NaAlPb2O6 in R3; DSH; calculated band gap Eg 2.1 eV
Ta2AuAl in P4mm, (110) surface plane, slab thickness = 10.1 Å; DFT-HSE06; calculated band gap Eg 0.0 eV
MgYPt4Al2 in R-3m, (11-20) surface plane, slab thickness = 8.6 Å; DFT-HSE06; calculated band gap Eg 0.0 eV
Fr2SnI4, (100) slab, roughly 12 angstroms thick, using the ordered phase's crystallographic axes, outermost iodine atoms replaced by chlorine; DFT-HSE06; calculated band gap Eg 2.2 eV
Ta4WC5, (100) slab, thickness ≈ 14 Å, indexed as {211} in the underlying cubic cell; DFT-PBEsol; calculated band gap Eg 0.0 eV
Zn2CdHg2Se2Te3 in P1; SOGGA11-X; calculated band gap Eg 2.4 eV
Ta3W2Mo, (100) slab, roughly 8 angstroms thick, using the ordered phase's crystallographic axes, outermost tungsten atoms replaced by niobium; DFT-HSE06; calculated band gap Eg 0.0 eV
SrAgIn2Sn in I4mm, (100) surface plane, slab thickness = 9.2 Å; DFT-HSE06; calculated band gap Eg 0.0 eV
In3AsSSe2 in Pmn21, (100) surface plane, slab thickness = 10.3 Å; DFT-HSE06; calculated band gap Eg 1.8 eV
LuCuIn in P-62m; r2SCAN+D3(BJ)-ATM; calculated band gap Eg 0.0 eV
RbScTe2 in R-3m, (11-20) surface, 8.5 Å film; DFT-HSE06; calculated band gap Eg 2.2 eV
Ba2CaAg2S4 in C2/m, (010) surface plane, slab thickness = 4.0 Å; DFT-r2SCAN; calculated band gap Eg 2.2 eV
BaCaNi in P21/m, (010) surface plane, slab thickness = 8.3 Å; DFT-PBEsol; calculated band gap Eg 0.0 eV
Hf2NiGeSi in C2/m, (010) surface plane, slab thickness = 5.8 Å; DFT-PBEsol; calculated band gap Eg 0.0 eV
half-Heusler NbCoGe, (110) surface plane, slab thickness = 6.0 Å; r2SCAN+rVV10; calculated band gap Eg 0.0 eV
Y5SiSe4 in I4/m, (100) surface plane, slab thickness = 18.1 Å; r2SCAN+SOC; calculated band gap Eg 0.0 eV